DFT results

Q: What does DFT-r2SCAN give for Gd2USe5 (Pnma)?
A: The electron effective mass along [010] is 1.3 m₀, the electron effective mass along the a axis is 4.2 m₀ and the m_e*[001] is 5.3 m₀.

Q: What does r2SCAN+U give for NaAg2UCl8 (P-1)?
A: The electron effective mass along an axis tilted 2 degrees from [011] is 6.1 m₀, the m_e* (3° from a*) is 22 m₀ and the electron effective mass along an axis tilted 15 degrees from [01−1] is 40 m₀.

Task: estimate the DFT-HSE06 result for BaRuZn2Ge (P4/mmm).
Answer: theoretical bandgap 0.00 eV

Q: What does DFT-r2SCAN give for CeRhZn (Pnma)?
A: The enthalpy of formation is -0.71 eV atom⁻¹.

Q: What does r2SCAN+rVV10 give for Ag3Hg2In3Te8 (P-4)?
A: The average electron effective mass is 0.05 m₀.

Task: estimate the DFT-r2SCAN result for disilver oxalate (AgCO2) (P21/c).
Answer: avg. Bader charge (Ag) 0.70 e, avg. Bader charge (C) 1.74 e and avg. Bader charge (O) -1.22 e

Q: What does r2SCAN+rVV10 give for C8H12O6P2 (P21/c)?
A: The P-site V_zz is -4.34 ×10²¹ V/m² and the η of the EFG at P is 0.89.

Task: estimate the r2SCAN+rVV10 result for cesium hexachloroosmate(IV) (Cs2OsCl6) (I4/mmm).
Answer: Cs-site V_zz -1.51 ×10²¹ V/m², η of the EFG at Cs 0.48, magnitude of the Cs quadrupole coupling constant 0.125 MHz and highest pure quadrupole resonance frequency of cesium 0.026 MHz